Compound & Symmetry & Case & Method & Result \\
\hline
tetragonal Si₅C₃ & I4̄2m, No. 121 & +3% uniaxial strain along [001] & SevenNet-l3i5 (machine-learned potential) & elastic strain energy 5.099 meV atom⁻¹; uniaxial normal stress (compression negative) 4.369 GPa \\
rhombohedral Pb₂Sn₂SeTe₃ & R3m, No. 160 & +0.5% biaxial strain in the (0001) plane & DFT (PBEsol) & elastic strain energy 0.319 meV atom⁻¹; average in-plane stress (tensile positive) 0.328 GPa \\
tetragonal Cu₂HgSnS₄ & I4̄2m, No. 121 & -0.8% uniaxial strain along [100] & DFT (PBEsol) & elastic strain energy 0.173 meV atom⁻¹; uniaxial normal stress (compression negative) -0.324 GPa \\
monoclinic Cd₂HgSe₃ & Cc, No. 9 & -1.5% biaxial strain in the (001) plane & Stillinger-Weber (force field) & elastic strain energy 4.194 meV atom⁻¹; average in-plane stress (tensile positive) -1.641 GPa \\